Mg5Ag4Ga2 (space group #55), (100) face | DFT-r2SCAN | surface energy: 0.84 J/m2